KZnSb (potassium zinc antimonide) in P-6m2, (0001)-plane biaxial strain: +1.5% | GW (G0W0 from PBE) | computed smallest direct gap: 1.091 eV